Simulation summary

hydroxylated m-ZrO₂(-111) with 4.5 × 10¹⁴ bridging OH/cm², reaction [C2H3O2]* + Ru(tmm)(CO)3 → [C2H3O2]Ru(tmm)(CO)2* + CO (Ru(tmm)(CO)3 = tricarbonyl(trimethylenemethane)ruthenium) at a full inhibitor layer of acetic acid (bound by AcOH + OH* → C2H3O2* + H2O; 4.5 per nm²), less one molecule per cell,, in-plane cell area 1.33 nm² by optB88-vdW//r2SCAN+rVV10 (remark: not checked against measurements) => reaction energy (from the separated reactants to the adsorbed products) 0.12 eV, reaction energy (from the separated reactants to the separated products) 0.77 eV
beta-Si₃N₄ in P6₃/m, carbon–phosphorus complex (CSi–PSi), charge state +1 by r²SCAN (remark: such values missed their lab check) => initial-state N 1s binding-energy shift from the perfect crystal (one atom 1.2 Å from the defect's centre) -0.59 eV, initial-state N 1s binding-energy shift from the perfect crystal (one atom 1.8 Å from the defect's centre) 2.05 eV, initial-state N 1s binding-energy shift from the perfect crystal (mean over 2 atoms 2.5 Å from the defect's centre, the lower in value of 2 sorts there) 1.07 eV, initial-state N 1s binding-energy shift from the perfect crystal (mean over 2 atoms 2.5 Å from the defect's centre, the higher in value of 2 sorts there) 1.88 eV, initial-state Si 2p binding-energy shift from the perfect crystal (mean over 2 atoms 3.0 Å from the defect's centre) 0.73 eV, initial-state Si 2p binding-energy shift from the perfect crystal (mean over 2 atoms 3.1 Å from the defect's centre) 0.89 eV
Si, chromium on a lattice site (CrSi), charge -1, spin 3/2, about C3v symmetry, nucleus: Si with 4 Si at 2.36 Å, 5.95 Å from the atom with the most spin, mean of 6 alike by r2SCAN on HSE06 geometries (remark: the isotropic part lacks core polarization) => isotropic ²⁹Si hyperfine coupling a 3.25 MHz, axial ²⁹Si hyperfine coupling b (A∥ = a + 2b) 0.45 MHz
bare Cu(100), etch step HF(g) → F (on 2 Cu) + H (on 2 Cu) (HF breaking its H-F bond), 1.01 nm² cell by transition-state theory on rev-vdW-DF2//r2SCAN+rVV10 (remark: not checked against measurements) => log10 of the rate of crossing the barrier in s⁻¹ (from the gas at 1 Torr, per free site, 25 °C) -1.4, log10 of the rate of crossing the barrier in s⁻¹ (from the gas at 1 Torr, per free site, 250 °C) 0.6, log10 of the rate of crossing the barrier in s⁻¹ (from the gas at 1 Torr, per free site, 600 °C) 1.8, log10 of the rate constant of crossing the barrier in s⁻¹ (from the adsorbed state, 25 °C) 4.7, log10 of the rate constant of crossing the barrier in s⁻¹ (from the adsorbed state, 250 °C) 7.6
As in place of one N atom 2.4 Å below the N-terminated ε-TaN(10-11) surface by rev-vdW-DF2 (remark: this method missed its lab check on pure metals) => substitution energy (As taken from gaseous AsH3 minus 3/2 H2, N returned to gaseous NH3 minus 3/2 H2) 4.44 eV, segregation energy (from the like site 4.8 Å deep, negative if this site is favored) -0.23 eV
Zr₄Al₃ in P6/mmm, interstitial carbon atom (Cᵢ) by RPBE (remark: not checked against measurements) => formation energy relative to that of C's most stable site (extreme Zr-rich limit, where a native defect costs no energy) 0.00 eV, formation energy relative to that of C's most stable site (extreme Al-rich limit, where a native defect costs no energy) 0.00 eV, formation energy relative to that of C's most stable site (chemical potentials midway between their two extremes) 0.00 eV
clean GaN(10-10), reaction Hf(NMe2)4 → Hf(NMe2)3* + NMe2* (dissociative adsorption), in-plane supercell area 0.99 nm² by ωB97M-V//r2SCAN+rVV10 (remark: not checked against measurements) => adsorption energy before reaction (negative if bound) -5.08 eV, reaction energy (from the separated reactants to the product, at the best site found) -5.15 eV
wurtzite ZnO with Mg on 66.7% of the cation sites, (0001) film at 0% biaxial strain, one quasi-random Mg32Zn16O48 cell by HSE06 on r2SCAN+rVV10 geometries (remark: this method missed its lab check) => theoretical band gap (counting any defect levels) 4.13 eV
substitutional S on the Rh site 3.3 Å below the Si-terminated (011) surface of MnP-type RhSi, indices refer to a cell with b < a < c by r2SCAN+rVV10 on rescaled rev-vdW-DF2 geometries (remark: the same calculation in rev-vdW-DF2 missed its lab check on pure metals) => substitution energy (S taken from gaseous H2S minus H2, Rh returned to solid Rh) 3.07 eV
Ti₅Si₃ in P6₃/mcm, interstitial platinum diffusion by r²SCAN => magnetic moment of Pt (in the lowest state) 0.0 μB, relaxation volume (in the lowest state) 19.1 Å³, shortest Pt-Ti distance (in the lowest state) 2.30 Å, shortest Pt-Si distance (in the lowest state) 2.90 Å
TiCl₄(ads) + AlI₂(ads) → AlClI₂(ads) + TiCl₃(ads) on Al-terminated γ-TiAl(110) by rev-vdW-DF2 (remark: this method puts whole depositions too far uphill) => reaction energy (each species adsorbed separately) 0.38 eV
amorphous Al₂O₃ at zero adsorbate coverage, top Al atom (originally bonded to 3 O) carrying 3 Me2amd (the surface has 3 H on its O atoms; Me2amd = N,N'-dimethylacetamidinate), 1.11 nm² slab cell by r2SCAN+rVV10 (remark: a state may be metastable; crowded by its periodic images; one patch of a glass that a learned potential made) => Bader charge of the Al atom 2.56 e, total Bader charge of the ligands -2.53 e, outward displacement of the Al atom 1.96 Å, length of the Al atom's shortest bond to the surface 1.92 Å, number of the Al atom's remaining bonds to the surface 1
gas-phase dissociation Ga(OiPr) → Ga + OiPr by B2GP-PLYP-D3(BJ)//ωB97X-D3(BJ) (remark: not checked against measurements) => bond dissociation energy at 0 K 4.25 eV
second transition state for hydrolysis of the Ge–Si bond in the SiGe cluster model GeH₂(SiH₃)-SiH₃ in water, 3 further explicit waters, in pure water, direct path with no adduct; at this point: 2 H transfers by B3LYP-D4/C-PCM => Ge-Si distance (bond to the leaving group) 4.139 Å, magnitude of the imaginary frequency 1047 cm-1
ScAl₇N₈ in Cm, interstitial zinc atom (Znᵢ), ordered alloy, under the most favorable growth conditions for the defect, Δμ_Zn = 0 eV relative to the elemental phase by r2SCAN with HSE06 band edges (remark: a lower state may be missing; an unsure finite-size correction; not checked against measurements) => formation energy with Fermi level at valence band top (charge -4) 28.45 eV
amorphous InGaZnO₄ quenched at 3 K/ps, O atom (bonded to 1 Ga and 2 Zn; to 1 In, 1 Ga and 2 Zn without the defect; 2.63 Å from the defect) at an O vacancy (charge 0; the missing O was bonded to 1 Ga and 2 Zn; nearest metals Zn at 1.5 Å, Ga at 1.7 Å, Zn at 1.9 Å, Zn at 3.2 Å and Zn at 3.5 Å) by r²SCAN (remark: not checked against measurements; a learned potential made the glass; with the core hole its sign may differ) => initial-state O 1s binding-energy shift (relative to its element's mean in the defect-free film) 0.42 eV, initial-state O 1s binding-energy shift (relative to the same atom without the defect) -0.20 eV